Within LAK on r2SCAN+rVV10 geometries, HfS$_2$, P-3m1 phase, with 11.1% of Hf replaced by V (1.7 × 10^21 cm^-3) (neutral dopants periodically arranged in the layered bulk, cell fixed to the undoped r2SCAN+rVV10 one, spin-orbit interaction omitted) (remark: not checked against measurements; the valence band edge is ill-defined) is found to have a mean energy of the majority-spin V d level in the conduction band relative to the VBM of 2.47 eV, an E$_{min}$(V d, majority spin, CB) − E$_{VBM}$ of 2.31 eV, a majority-spin V d CB resonance, upper edge above E$_v$ of 2.87 eV, an occupation of the V d level in the conduction band in the majority-spin channel of 0.0 % and a localization on V of the majority-spin V d level in the CB of 40 %.